Ag2CuAsO4 [P1, triclinic] by r²SCAN => vibrational Helmholtz energy A_vib at 50 K 53 meV/atom, vibrational Helmholtz energy A_vib at 100 K 49 meV/atom, vibrational Helmholtz energy A_vib at 200 K 31 meV/atom, vibrational Helmholtz energy A_vib at 298 K 5 meV/atom, vibrational Helmholtz energy A_vib at 600 K -113 meV/atom, vibrational Helmholtz energy A_vib at 1000 K -326 meV/atom
Li2Si3O7 [Pbcm, orthorhombic] by r²SCAN => Fröhlich coupling constant α for electrons 1.86, conduction-band polaron binding energy 188 meV, polaron effective mass m*p (electron) 0.79 m₀, average ħω_LO 98 meV
Mg3NF3 [Pm-3m, cubic] by r²SCAN => electronic dielectric constant 2.63, vibrational part of the static dielectric constant 5.52, refractive index 1.62, linear birefringence 0.000, sub-gap reflectivity R 0.056, αe 6.25 Å³ per formula unit
ZnV3O8 [Iba2], at 300 K by r²SCAN+U => upper cut-off frequency enclosing 50% of the integrated spectral thermal conductivity κ(ω) 50 1/cm, upper cut-off frequency enclosing 90% of the integrated spectral thermal conductivity κ(ω) 175 1/cm